Calculated properties

Compound & Theory & Remark & Result \\
\hline
C2/m Nb6C5(110) on P21/c GeS2(001) & r²SCAN+rVV10 with HSE06 band edges & this method failed a lab check: a barrier's change between two metals on one substrate & n-type Schottky barrier 1.62 eV; p-type Schottky barrier 1.84 eV \\
largely disordered BeTi on a-HfO$_2$, with 2 O/nm² at the interface & r2SCAN & a learned potential made the glass; this method failed its lab check & effective work function (EWF) 3.648 eV \\